DFT results

Si(100)-(2×1), with one H on each dimer atom, carrying the product of Si-H* + MoCp2H2 → Si-MoH2(C5H5)* + CpH, reaction MoH2(C5H5)* + H2 → MoH3* + CpH, 1.18 nm² cell by r²SCAN+rVV10 (remark: the precursor's own reaction is doubtful) -> final-state (FS) bond length of the new Mo–H bond 1.67 angstrom
amorphous Al2O3 with 7.2 OH per nm², carrying the product of O-H* + MoCp2H2 → O-MoH2(C5H5)* + CpH, reaction MoH2(C5H5)* + H2 → MoH3* + CpH, lateral cell area: 1.11 nm² by r²SCAN+rVV10 (remark: one patch of a glass that a learned potential made; the slab has a lower form) -> final-state (FS) bond length of the new Mo–H bond 1.71 angstrom
Cu2O(100) with 5.6 bridging OH per nm² (a model of copper's native oxide), carrying the product of O-H* + Mo(NMe2)4 → O-Mo(NMe2)3* + HNMe2, reaction Mo(NMe2)3* + H2 → MoH(NMe2)2* + HNMe2, 1.43 nm² cell by r²SCAN+rVV10 (remark: a structure isn't fully relaxed) -> final-state (FS) bond length of the new Mo–H bond 1.70 angstrom